Calculated properties

| formula | symmetry | theory | result |
|---|---|---|---|
| Bi2Ge2Te5 | No. 164 | HSE06, intrinsic part, bands filled at 300 K | spin Hall conductivity in HSE06 -6 ħ/e S/cm; spin Hall conductivity in HSE06 with the spin along its own flow 5 ħ/e S/cm |
| TaW2 | P4/mmm | HSE06, intrinsic part, bands filled at 300 K | spin Hall conductivity in HSE06 -943 ħ/e S/cm; spin Hall conductivity in HSE06 with the spin along its own flow 81 ħ/e S/cm |
| Hf2Ta2C2AsP | No. 6 | HSE06, intrinsic part, bands filled at 300 K | spin Hall conductivity in HSE06 -901 ħ/e S/cm |
| PoTe2 | No. 164 | HSE06, intrinsic part, bands filled at 300 K | spin Hall conductivity in HSE06 190 ħ/e S/cm; spin Hall conductivity in HSE06 with the spin along its own flow 121 ħ/e S/cm |